Computed values

r²SCAN+rVV10 gives a surface Hf atom (bonded to 6 O and H, and to Si of the adsorbate; 0.8 Å below the adsorbate-free surface's top heavy atom) beside reacted Si2H6 (split into SiH3 (on O) and SiH3 (on Hf)) on bare monoclinic HfO2(-111) (coverage 0.76 per nm²) (remark: other products may be lower) a shortest bond length Hf-O of 1.97 Å, a longest bond length Hf-O of 2.29 Å, a bond length Hf-H of 2.21 Å and a bond length Hf-Si (to the adsorbate) of 3.14 Å.
r²SCAN+rVV10 gives a Hf atom (in C6H20HfN3O3Sn; bonded to 3 O and N, and to 2 O of the surface) of the adsorbed product of the step Hf-O-H* + Sn(NMe2)4 → Hf-O-Sn(NMe2)3* + HNMe2 (earlier: HfCl4 binds at O-H and loses Cl as HCl, then H2O replaces the grafted group's Cl with OH, releasing HCl (three times)) on low-cristobalite SiO₂ (101) facet terminated by single silanols at 4.9/nm² (coverage 0.61 per nm²) (remark: the product may have lower forms) a shortest bond length Hf-O of 1.94 Å, a longest bond length Hf-O of 2.07 Å, a bond length Hf-N of 2.51 Å, a shortest bond length Hf-O (to the surface) of 1.96 Å, a longest bond length Hf-O (to the surface) of 2.38 Å and a height above the adsorbate-free surface's top heavy atom of 1.3 Å.